First-principles data

According to r²SCAN, Mg2Ir2PdZn5 [P4/mbm] has an electric field gradient (EFG) V$_{zz}$ at iridium nuclei of -9.37 ×10²¹ V/m² and a η$_Q$(Ir) of 0.43.